Task: estimate the HSE06 on r²SCAN geometries result for an O atom (bonded to 2 In and 2 Zn; 3.44 Å from the defect) at interstitial H (charge -1; as H on metal; nearest metals Zn at 1.6 Å, In at 2.0 Å, Zn at 2.5 Å, Zn at 2.5 Å and Ga at 3.0 Å) in amorphous InGaZnO4 (remark: such values missed their lab check; a learned potential made the glass; usually not the lowest form at this charge).
Answer: ¹⁷O NMR quadrupolar coupling parameter C_Q 2.30 MHz

Q: What does HSE06 on r²SCAN geometries give for an O atom (bonded to 1 In and 2 Zn; 3.81 Å from the defect) at an O vacancy holding one H (charge +1; as H on metal; the missing O was bonded to 2 Ga and 1 Zn; nearest metals Ga at 1.9 Å, Zn at 1.9 Å, Ga at 2.4 Å, Ga at 3.7 Å and Zn at 3.9 Å) in amorphous indium gallium zinc oxide with an atomic ratio of In:Ga:Zn = 1:3:2 (remark: such values missed their lab check; a learned potential made the glass)?
A: The ¹⁷O NMR quadrupolar coupling parameter C_Q is 4.47 MHz.

Task: estimate the LAK on r²SCAN geometries result for an O atom (bonded to 3 Ga; 1.90 Å from the defect) at interstitial H (charge +1; as a hydroxyl; nearest metals Ga at 2.4 Å, Ga at 2.5 Å, In at 2.7 Å, Ga at 2.8 Å and Ga at 3.0 Å) in non-crystalline In-Ga oxide of metal composition In:Ga = 1:5 (remark: such values missed their lab check; a learned potential made the glass).
Answer: ¹⁷O NMR quadrupolar coupling parameter C_Q 4.22 MHz

Q: What does LAK on r²SCAN geometries give for an O atom (of a hydroxyl; neighbours Zn at 1.93 Å (which has 4 O), In at 2.13 Å (6 O), In at 2.29 Å (5 O); H at 1.044 Å; 1.04 Å from the defect) at interstitial H (charge -1; as a hydroxyl; nearest metals Zn at 2.3 Å, Ga at 2.4 Å, Ga at 2.4 Å, In at 2.8 Å and In at 2.9 Å) in amorphous indium gallium zinc oxide with an atomic ratio of In:Ga:Zn = 2:2:1 (remark: such values missed their lab check; a learned potential made the glass; it may ionize in a larger cell; metals trap two of the electrons, and in HSE06 such forms are almost never as stable as charge +1)?
A: The ¹⁷O NMR quadrupolar coupling parameter C_Q is -2.03 MHz and the quadrupolar asymmetry is 0.71.

Q: What does r²SCAN give for an O atom (bonded to 3 In and 1 Ga; 3.04 Å from the defect) at interstitial H (charge +1; as a hydroxyl; nearest metals In at 2.5 Å, In at 2.6 Å, In at 2.8 Å, In at 2.9 Å and In at 2.9 Å) in non-crystalline In-Ga oxide of metal composition In:Ga = 3:1 (remark: such values missed their lab check; a learned potential made the glass)?
A: The ¹⁷O NMR quadrupolar coupling parameter C_Q is 2.42 MHz and the quadrupolar asymmetry is 0.34.

Q: What does HSE06 on r²SCAN geometries give for an O atom (bonded to 1 In and 2 Ga; 3.11 Å from the defect) at an O vacancy (charge 0; the missing O was bonded to 3 In and 1 Ga; nearest metals Ga at 1.8 Å, In at 1.8 Å, In at 2.2 Å, In at 2.5 Å and Ga at 3.3 Å) in amorphous In-Ga oxide (In:Ga = 1:1) (remark: such values missed their lab check; a learned potential made the glass)?
A: The ¹⁷O NMR quadrupolar coupling parameter C_Q is 2.60 MHz.

Task: estimate the r²SCAN result for an O atom (bonded to 3 In and 1 Zn; 2.88 Å from the defect) at interstitial H (charge +1; as a hydroxyl; nearest metals Zn at 2.2 Å, Zn at 2.3 Å, In at 2.7 Å, In at 2.7 Å and In at 2.8 Å) in amorphous In-Ga-Zn oxide (In:Ga:Zn = 4:1:1) (remark: such values missed their lab check; a learned potential made the glass; includes a lasting rearrangement of the glass; the sign means little, as η is near 1).
Answer: ¹⁷O NMR quadrupolar coupling parameter C_Q 2.01 MHz and quadrupolar asymmetry 1

Q: What does HSE06 on r²SCAN geometries give for an O atom (bonded to 3 In; 3.86 Å from the defect) at interstitial H (charge +1; as a hydroxyl; nearest metals Zn at 2.3 Å, In at 2.5 Å, Zn at 2.6 Å, In at 2.7 Å and Zn at 3.2 Å) in amorphous indium gallium zinc oxide with an atomic ratio of In:Ga:Zn = 1:1:2 (remark: such values missed their lab check; a learned potential made the glass)?
A: The ¹⁷O NMR quadrupolar coupling parameter C_Q is 5.67 MHz.